Computed values

DFT-PBEsol gives magnesium germanium phosphide (I-42d) (1.5 GPa) (remark: without LO-TO splitting) a highest phonon wavenumber at q = 0 (without LO–TO splitting) of 392 cm^-1.
SOGGA predicts that W3Mo3Rh2 (P-4m2) has a ΔEf of 0.10 eV/atom.
DFT-r2SCAN gives Mg8Te7O (P3m1) a me* of 0.24 m₀.
DFT-HSE06 gives Cd3ZnS4 (P3m1) a theoretical Eg^dir of 2.329 eV.
AM05 predicts that ZrNbC2 (R-3m) has a ΔEf of -0.79 eV/atom.
r2SCAN+SOC gives hexagonal lanthanum(III) oxide (uniaxially strained by +0.75% along [1-100]) an energy difference ΔE with respect to the unstrained lattice of 0.250 meV/atom and a tension-positive uniaxial stress of 0.642 GPa.
DFT (LDA) predicts that In5AlP4As2 (P3m1) (remark: doubtful: the gap is so narrow that the bands may be inverted) has a me* of 0.03 m₀.
PET-OMAD-S (machine-learned potential) predicts that TaWN (P4/nmm) (remark: without LO-TO splitting) has a highest phonon wavenumber at q = 0 (without LO–TO splitting) of 615 cm^-1.
PET-OMat-S (machine-learned potential) gives Ba2Ag5LaSe5S (Cm) (-1% biaxial strain in the (010) plane) an atomic volume of 26.4 Å³/atom.
rMS-RPBEl predicts that ordered Cs3Au2Br0.5Cl0.5 (I4/mmm) has an atomic volume of 46.1 Å³/atom.
DFT (LDA) gives BeLi2SiTe4 (I-4) a me* of 0.61 m₀.
PET-OMat-S (machine-learned potential) gives CaPd3Au2 (P6/mmm) a ΔEf of -0.47 eV/atom.
DFT-PBEsol gives Pt3In2S2 (R-3m) (remark: without LO-TO splitting) a highest phonon wavenumber at q = 0 (without LO–TO splitting) of 375 cm^-1.
DFT-PBEsol predicts that calcium indate (Fd-3m) (remark: doubtful) has a hole effective mass (harmonic mean over directions) of 1.791 m₀.
r2SCAN+D3(BJ)-ATM gives Cs2VOF5 (I4mm) (remark: without LO-TO splitting) a highest phonon wavenumber at q = 0 (without LO–TO splitting) of 964 cm^-1.
DFT-r2SCAN gives AgBi3S6 (P-1) an atomic volume of 24.8 Å³/atom.